- Mn13Fe3 [Amm2], ε_biax = +2.4% in the (100) plane: DFT-r2SCAN (remark: doubtful: it relaxed to a cell whose proportions differ from the given one's by over 8%) density of electronic states g(E) within roughly 0.4 eV on either side of the Fermi level 0.724 states/eV per atom, spin polarization around the Fermi energy -54.77 %, largest single-site spin moment (m_max) 3.809 μ_B, strain energy 1.228 meV atom⁻¹, mean in-plane stress (negative in compression) -1.066 GPa
- Nb2Co3Al [P4/mmm], +4.5% equibiaxial strain in (110), other strain components zero: OFR2 density of electronic states g(E) within roughly 0.2 eV on either side of the Fermi level 0.961 states/eV per atom